r2SCAN+U predicts that Cr2HfO8Rb in C2/m has an occupation n_2p per O atom of 4.7 and a centroid of the occupied O 2p PDOS (EF = 0) of -4.51 eV.
DFT (r2SCAN) gives rock-salt AsSc in Fm-3m an occupation n_3d per Sc atom of 1.8, an occupation n_4s per As atom of 1.6, a centroid of the occupied As 4s PDOS (EF = 0) of -10.70 eV, an occupation n_4p per As atom of 4.1 and a centroid of the occupied As 4p PDOS (EF = 0) of -2.63 eV.
r2SCAN+rVV10 gives Ba6Br2SeTe3 in C2/m an occupation n_4p per Se atom of 5.4, a centroid of the occupied Se 4p PDOS (EF = 0) of -3.82 eV, an occupation n_4p per Br atom of 5.8 and a centroid of the occupied Br 4p PDOS (EF = 0) of -6.22 eV.
DFT (r2SCAN) predicts that AgAu6Ga in Amm2 has an occupation n_4d per Ag atom of 9.8, a centroid of the occupied Ag 4d PDOS (EF = 0) of -4.71 eV, an occupation n_5d per Au atom of 9.7, a centroid of the occupied Au 5d PDOS (EF = 0) of -4.44 eV, an occupation n_4s per Ga atom of 1.5 and a centroid of the occupied Ga 4s PDOS (EF = 0) of -6.27 eV.